Computed values

According to rev-vdW-DF2, the band of the rock of SiH3 bonded to Si (2 modes per cell) at the reacting site after the step Si2H6(g) → SiH3* + SiH3* (at the two atoms of one dimer (bare Si and bare Ge)) on (001) face of silicon (2×1 structure, rest of the surface covered with H) (A_cell = 2.4 nm²) (remark: not checked against measurements; the product may have lower forms) has an IIR per cell (E ⊥ surface) of 1.5 km/mol.
At the rev-vdW-DF2 level, the band of the symmetric Ga-C stretch of CH3 bonded to Ga (mixed with the motion of the slab's own bonds; 2 modes per cell) at the reacting site after the step O-H* + GaMe3 → O-GaMe2* + CH4 on α-cristobalite SiO2(101) with 4.9 single silanols per nm² (1.6 nm² cell) (remark: not checked against measurements; the product may have lower forms; less sure, as it couples to atoms that were held) shows an IIR per cell (E ⊥ surface) of 13 km/mol.